First-principles data

Q: What does r2SCAN+rVV10 give for ordered Mg0.8Zn0.2Te [I-4, no. 82]?
A: The volumetric mass density is 4.12 g cm⁻³, the energy relative to competing phases is 10 meV/atom and the atomisation energy per atom is 3.07 eV per atom.

Task: estimate the r2SCAN+rVV10 result for PbCdI4 [C2/m].
Answer: volumetric mass density 5.82 g cm⁻³, energy relative to competing phases 16 meV/atom and atomisation energy per atom 2.41 eV per atom

Task: estimate the r2SCAN+rVV10 result for MgBeCl4 [Cmcm].
Answer: volumetric mass density 2.37 g cm⁻³, energy relative to competing phases 49 meV/atom and atomisation energy per atom 3.74 eV per atom

Q: What does DFT (r2SCAN) give for LaAu2Si2 [I4/mmm, no. 139]?
A: The volumetric mass density is 9.69 g cm⁻³, the energy relative to competing phases is 114 meV/atom and the Fermi-level density of states is 0.39 per eV per atom.